DFT results

Crystal  Space group  System  Functional  Result
rhombohedral AlAs4Ga2In  R3m, #160  uniaxial [0001] strain of -2%  DFT-PBE  lattice constant a 4.155 Å; lattice constant c 39.83 Å; density 4.859 g/cm³; mean distance to the nearest neighbour 2.484 Å; shortest distance from Al to its first shell of neighbours 2.443 Å; longest distance from Al to its first shell of neighbours 2.510 Å
monoclinic ordered GeSe0.5Te0.5  Cm, #8  (010) biaxial strain, ε = +2%  DFT (r2SCAN)  hole mass (harmonic mean over directions) 0.248 m_e; energy relative to the unstrained cell 3.790 meV/atom; mean in-plane stress, positive in tension 1.244 GPa